Calculated properties

Zr8C3N2 [C2/m] by DFT-r2SCAN → unit cell dimension a 11.43 Å, cell length b 6.596 Å, unit-cell edge length c 5.747 Å
ScWO4 [Cmmm], (010) surface, film 3.5 angstroms in thickness by DFT-r2SCAN → surface energy 1.03 J/m²